Computed values

Within r²SCAN+rVV10, TlDyS₂ [R-3m] is found to have a bulk modulus of 53 GPa. Eu3HgO [Pm-3m] was studied in r²SCAN+rVV10, where its mean atomic volume equals 24.5 Å³/atom. Within r2SCAN, Ag₈In [I4/mmm] is found to have a bulk modulus of 99 GPa. A (001) slab of Ce₃Ta₂N₆ [I4/mmm] (slab: large) was studied in r2SCAN, where its ΔE_F* (r2SCAN) equals -2.624 eV. Within HSE06 with spin-orbit coupling where it matters, at 300 K, CdZn2O3 [Cc] is found to have a conduction-band DOS effective mass from HSE06 of 0.21 m_e. Within r2SCAN, a (110) slab of ScIn₂Sn [P4/mmm] is found to have a γ_surf of 0.54 J m-2. BiAlSe3 [Ama2] was studied in r²SCAN+rVV10, where its mean atomic volume equals 29.2 Å³/atom. Within r²SCAN+rVV10, a (010) slab of Na₂PdBr₆ [P2₁/c] is found to have a γ_surf of 0.24 J m-2.